DFT results

HCOOH(a) → CHOH(a) + O(a) on the Ir(111) surface with a preadsorbed chlorine density of 7.8 atoms/nm², cell cross-section 1.03 nm^2 / harmonic transition-state theory on RPBE//rev-vdW-DF2 (remark: the layer rearranges into a higher form than its reference, and a lower one may exist; the search may have missed a lower arrangement of the layer) / log10 k_f(200 °C) in s⁻¹ -16.5 / log10 k_f(300 °C) in s⁻¹ -11.9 / log10 k_f(400 °C) in s⁻¹ -8.6 / base-10 logarithm of the per-site reverse rate constant in s⁻¹ at 300 °C and unit coverages 6.0 / log₁₀ of the reaction probability per gas-surface collision at 300 °C, without blocking by the layer -28.2
the reaction Rh(C2H4)2(acac)* → Rh(C2H4)(acac)* + C2H4* on Rh(211) precovered with 11.2 B per nm², 1.78 nm² cell, acac: acetylacetonate / harmonic transition-state theory on optB88-vdW//rev-vdW-DF2 (remark: the same calculation in rev-vdW-DF2 missed its lab check on clean surfaces' barriers; DFT didn't follow the whole path; may be too fast, as any rise to the separated fragments isn't counted) / log10 k_f(200 °C) in s⁻¹ 11.8 / log10 k_f(300 °C) in s⁻¹ 12.1 / log10 k_f(400 °C) in s⁻¹ 12.3 / log10 γ at 300 °C, γ = reaction probability per gas-surface collision 0.0
the reaction Ru(CO)5* → Ru(CO)4* + CO* on Ru(0001) precovered with 3.8 CO per nm², 1.59 nm² cell / harmonic transition-state theory on rev-vdW-DF2 (remark: this method missed its lab check on clean surfaces' barriers; a ligand is bound by another atom than usual; it may split as it lands; the saddle is mainly another motion than the bond's breaking; may be too fast, as any rise to the separated fragments isn't counted) / log10 k_f(200 °C) in s⁻¹ 12.5 / log10 k_f(300 °C) in s⁻¹ 12.6 / log10 k_f(400 °C) in s⁻¹ 12.6
reaction Mo((CH3)3CN)2(N(CH3)2)2* → Mo(CH3C(CH2)(CH3)N)((CH3)3CN)(N(CH3)2)2* + H* on Mo(321) precovered with 1.8 (CH3)3CN per nm², cell cross-section 1.67 nm^2 / harmonic transition-state theory on RPBE//rev-vdW-DF2 (remark: it may split as it lands; may be too fast, as any rise to the separated fragments isn't counted; the reactant is unbound in this method, so this means little) / log10 k_f(200 °C) in s⁻¹ -7.4 / log10 k_f(300 °C) in s⁻¹ -4.1 / log10 k_f(400 °C) in s⁻¹ -1.7